DFT results

Formula	Symmetry	System	Method	Remark	Result	measured
theta-Al₂O₃	-	(001) plane strained biaxially by +1%	WC	-	calculated energy band gap 4.45 eV	unstrained Al2O3 (θ, C2/m): band gap 7.4 eV
cassiterite (SnO₂)	-	-	PBE	-	calculated min. direct gap 1.071 eV	band gap 3.5 eV (n-type electrode)
Al3P2As	P3m1	-	WC	-	effective mass of electrons 0.32 m_e	-
monoclinic Si₂GeO₆	C2, #5	(001) plane strained biaxially by +1.6%	GLLB-SC	-	effective mass of electrons 0.59 m_e	-
tetragonal Li₆O₂ClBr	P4/mmm, #123	-	TPSS	doubtful	harmonic average of the effective mass of holes over crystal directions 1.160 m_e	-
PtCo7Ge7Si	Cm	-1% biaxial strain in the (010) plane	PBEsol	doubtful	N(E) within ~0.4 eV of EF 0.582 states/eV per atom	-
KNaVNbO6	Pmmm	on the lattice of KNaTaNbO6	SevenNet-l3i5 (machine-learned potential)	without LO-TO splitting	highest Γ-point phonon frequency 698 cm^-1	-
tetragonal Ba₂PbSnF₈	P4mm, #99	-	LDA	-	mean atomic volume 16.1 Å^3/atom	-
tetragonal BaLaAlO₄	I4mm, #107	with the lattice vectors of SrLaAlO₄	r2SCAN	-	average nearest-neighbour interatomic distance 2.085 angstrom; avg. NN distance at the Ba site (9 neighbors) 2.661 angstrom	-
SnSi2O6	C2	-	GW (G0W0@PBE)	-	calculated min. direct gap 6.370 eV	-
trigonal CoCuGa₃	P3m1, #156	-	PBE	-	D_calc 7.549 g/cc; average nearest-neighbour interatomic distance 2.445 angstrom; a 4.123 angstrom; unit-cell edge length c 4.955 angstrom; mean distance between the Ga site and its first-shell neighbors 2.735 angstrom	-
PbSrHf2O6	Pmm2	-	r2SCAN	doubtful	harmonic average of the effective mass of holes over crystal directions 1.789 m_e	-
wurtzite GaN	-	under uniaxial strain of -1% in the [11-20] direction	HSE06@PBE	-	calculated min. direct gap 2.905 eV	unstrained GaN (wurtzite, P63mc): band gap 3.3 eV
NiO	-	nanosheet	PBE	-	net spin moment 0.59 μB/atom	-
Zr₄SSe₇	-	nanosheet, strained +3% along both in-plane axes	HSE06@PBE	-	calculated min. direct gap 1.838 eV	-
Mg2AgGe	F-43m	-	r2SCAN	-	D_calc 5.019 g/cc; average nearest-neighbour interatomic distance 2.909 angstrom; a 6.718 angstrom; avg. NN distance at the Ag site (8 neighbors) 2.909 angstrom	-